Simulation summary

Formula & Space group & Method & Result \\
\hline
InV$_2$O$_6$ & P$\bar{1}$, No. 2 & HSE06 & ion-clamped dielectric constant 5.36; RI 2.31; double refraction 0.299; sub-gap reflectivity R 0.157; electronic polarizability α$_e$ 14.6 Å³ per formula unit \\
CaBiCuS$_3$ & P2$_1$/m, No. 11 & r2SCAN & ion-clamped dielectric constant 7.94; ionic dielectric constant 25.0; RI 2.82; double refraction 0.393; sub-gap reflectivity R 0.227; electronic polarizability α$_e$ 22.3 Å³ per formula unit \\